ordered Cd0.6Hg0.4S [Imm2] / Stillinger-Weber (force field) / shear modulus (Hill average): 33.81 GPa / Young's modulus (Hill average): 86.23 GPa / highest zone-centre vibration of the computed cell: 374.9 cm⁻¹ / Poisson's ratio (Hill average): 0.275 / longitudinal speed of sound in a polycrystal: 4.269 km/s / transverse speed of sound in a polycrystal: 2.378 km/s
RuCoSrGe2 [I-4m2] / PET-OMat-S (machine-learned potential) / shear modulus (Hill average): 48.61 GPa / Young's modulus (Hill average): 119.7 GPa / elastic constant C11: 156.0 GPa / elastic constant C12: 52.33 GPa / elastic constant C13: 50.23 GPa / elastic constant C33: 82.67 GPa
Rh3TiZr2 [Immm] / PET-OMat-S (machine-learned potential) / shear modulus (Hill average): 43.22 GPa / Young's modulus (Hill average): 119.2 GPa / Poisson's ratio (Hill average): 0.380 / longitudinal speed of sound in a polycrystal: 5.080 km/s / transverse speed of sound in a polycrystal: 2.238 km/s / elastic Debye temperature: 290.9 K
AlIr2Mo [P4/mmm] / PET-OMAD-S (machine-learned potential) / shear modulus (Hill average): 153.1 GPa / Young's modulus (Hill average): 386.0 GPa / elastic constant C11: 507.2 GPa / elastic constant C12: 119.4 GPa / elastic constant C13: 197.9 GPa / elastic constant C33: 380.6 GPa
Hg4ZnSe2Te3 [Imm2] / PET-MAD-S 1.6 (machine-learned potential) / shear modulus (Hill average): 13.91 GPa / Young's modulus (Hill average): 37.70 GPa / Poisson's ratio (Hill average): 0.356 / longitudinal speed of sound in a polycrystal: 2.896 km/s / transverse speed of sound in a polycrystal: 1.371 km/s / elastic Debye temperature: 145.2 K
VGeO4 [I41md] / CHGNet 0.3.0 (machine-learned potential) / shear modulus (Hill average): 75.04 GPa / Young's modulus (Hill average): 197.9 GPa / elastic constant C11: 331.3 GPa / elastic constant C12: 37.39 GPa / elastic constant C13: 149.4 GPa / elastic constant C33: 331.8 GPa
Ni3Pd4Co [P3m1] / PET-OMat-S (machine-learned potential) / shear modulus (Hill average): 56.26 GPa / Young's modulus (Hill average): 152.6 GPa / elastic constant C11: 271.3 GPa / elastic constant C12: 152.2 GPa / elastic constant C13: 116.3 GPa / elastic constant C33: 282.7 GPa
Ga2Nb3C [P4132] / PBEsol / shear modulus (Hill average): 110.7 GPa / Young's modulus (Hill average): 281.2 GPa / elastic constant C11: 327.6 GPa / elastic constant C12: 142.7 GPa / elastic constant C44: 124.8 GPa / Poisson's ratio (Hill average): 0.271
Pt4SrBa3Te4 [C2/m] / r²SCAN / shear modulus (Hill average): 27.07 GPa / Young's modulus (Hill average): 71.10 GPa / energy of mixing from BaPtTe and SrPtTe in the P63/mmc structure: 4.679 meV/atom / Poisson's ratio (Hill average): 0.313 / longitudinal speed of sound in a polycrystal: 3.387 km/s / transverse speed of sound in a polycrystal: 1.767 km/s
ordered In0.5Al0.5S [C2/m] / SevenNet-0 (machine-learned potential) / shear modulus (Hill average): 7.31 GPa / Young's modulus (Hill average): 18.32 GPa / Poisson's ratio (Hill average): 0.253 / longitudinal speed of sound in a polycrystal: 2.669 km/s / transverse speed of sound in a polycrystal: 1.535 km/s / elastic Debye temperature: 168.1 K
NbTiHf2N4 [I-4m2] / MACE-MPA-0 (machine-learned potential) / shear modulus (Hill average): 114.4 GPa / Young's modulus (Hill average): 301.8 GPa / elastic constant C11: 523.2 GPa / elastic constant C12: 154.0 GPa / elastic constant C13: 157.5 GPa / elastic constant C33: 518.1 GPa
Al4Mo3Nb [I4mm] / SevenNet-l3i5 (machine-learned potential) / shear modulus (Hill average): 42.68 GPa / Young's modulus (Hill average): 117.4 GPa / highest zone-centre vibration of the computed cell: 344.0 cm⁻¹ / energy of mixing from MoAl and NbAl in the P4/nmm structure: -22.27 meV/atom / Poisson's ratio (Hill average): 0.375 / longitudinal speed of sound in a polycrystal: 5.760 km/s
Ag2Au5 [C2/c] / EAM (force field) / shear modulus (Hill average): 31.78 GPa / Young's modulus (Hill average): 88.96 GPa / Poisson's ratio (Hill average): 0.400 / longitudinal speed of sound in a polycrystal: 3.361 km/s / transverse speed of sound in a polycrystal: 1.373 km/s / elastic Debye temperature: 180.3 K
Co2NiPd5 [P2/m] / EAM (force field) / shear modulus (Hill average): 57.89 GPa / Young's modulus (Hill average): 157.5 GPa / highest zone-centre vibration of the computed cell: 256.3 cm⁻¹ / energy of mixing from CoNi3 and CoPd3 in the R-3m structure: 23.20 meV/atom / Poisson's ratio (Hill average): 0.360 / longitudinal speed of sound in a polycrystal: 4.953 km/s
Ca4Mg2As2BiSb [Cm] / PET-OMAD-S+D3(BJ) (machine-learned potential) / shear modulus (Hill average): 26.69 GPa / Young's modulus (Hill average): 66.40 GPa / highest zone-centre vibration of the computed cell: 296.7 cm⁻¹ / energy of mixing from Ca2MgAsSb and Ca2MgAsBi in the Cmc21 structure: 0.486 meV/atom / Poisson's ratio (Hill average): 0.244 / longitudinal speed of sound in a polycrystal: 4.228 km/s
Ga2SeTe2 [Cm] / PBEsol / shear modulus (Hill average): 17.77 GPa / Young's modulus (Hill average): 43.80 GPa / Poisson's ratio (Hill average): 0.233 / longitudinal speed of sound in a polycrystal: 3.058 km/s / transverse speed of sound in a polycrystal: 1.806 km/s / elastic Debye temperature: 194.2 K